Calculated properties

PdMnS2 in R-3m, no. 166, (11-20) slab, 9.3 Å thick film by hybrid DFT (HSE06) → near-Fermi-level density of states (DOS, window half-width ≈ 0.2 eV) 0.231 states/eV per atom, spin polarization near the Fermi level 88.14 %, largest local magnetic moment (spin contribution) 4.102 Bohr magnetons